DFT results

compound  space group  case  theory  result
La12Fe6Bi  Im-3  -  DFT-r2SCAN  theoretical E_gap with SO coupling 0.00 eV
La6Ru2In  C2/m  Mössbauer signal from 99Ru nuclei  DFT-r2SCAN  δ(Ru) relative to metallic Ru -0.04 mm/s; quadrupolar coupling constant at the Ru nucleus 1.15 mm/s; Ru-site V_zz 14.8 ×10²¹ V/m²; quadrupole asymmetry parameter for ruthenium 0.07
RbCu2I3  Cmcm  -  r2SCAN+rVV10  abs(C_Q) for Cu 9.93 MHz; highest NQR transition frequency for Cu 5.51 MHz
CaInSb  Cmcm  -  r2SCAN+rVV10  volume 30.7 Å³/atom
Sr3AuAl3Si2  P-62m  -  DFT-r2SCAN  imaginary dielectric function ε_2 (interband only) at 3 eV 18; imaginary dielectric function ε_2 (interband only) at 5 eV 4.7
LiPbClF2  Cmcm  -  DFT-HSE06  theoretical minimum vertical gap between the valence and conduction bands 5.74 eV; theoretical E_gap with SO coupling 4.83 eV; theoretical minimum direct band gap with spin-orbit coupling 5.17 eV
RbCeCuCl6  P-1  -  r2SCAN+rVV10  magnetic moment on the cerium atom 0.70 μ_B; magnetic moment on the copper atom -0.46 μ_B
Mo4Rh2Ir3  C2/m  Mössbauer signal from 193Ir nuclei  DFT-r2SCAN  site-averaged isomer shift δ_IS (rel. to Ir metal) 1.08 mm/s
CaTiN2  R-3m  -  DFT-r2SCAN  in-plane (ab) hole effective mass 0.32 m_e; effective hole mass along the crystallographic c axis 0.90 m_e
Mg3In2Sn3  C2  -  DFT-r2SCAN  electronic DOS at the Fermi energy 0.40 per eV per atom
CaIr2Ge2  I4/mmm  -  DFT-r2SCAN  unscreened plasma frequency 4.34 eV; rms Fermi velocity ⟨v_F²⟩^(1/2) 7.20 ×10⁵ m/s; product of electrical resistivity ρ and carrier mean free path λ 19.1 ×10⁻¹⁶ Ω m²; smallest intraband plasma frequency 3.85 eV; Drude plasma energy (maximum over directions) 5.18 eV; ρ × λ (best axis) 14.4 ×10⁻¹⁶ Ω m²
TlGeTaS5  P-1  -  DFT-r2SCAN  n(Tl 6s) per atom summed over filled states 1.9; band center ε_6s − E_VBM of occupied Tl states -3.87 eV; n(Tl 6p) per atom summed over filled states 0.8; n(Ge 4s) per atom summed over filled states 1.2; band center ε_4s − E_VBM of occupied Ge states -9.64 eV; n(Ge 4p) per atom summed over filled states 2.2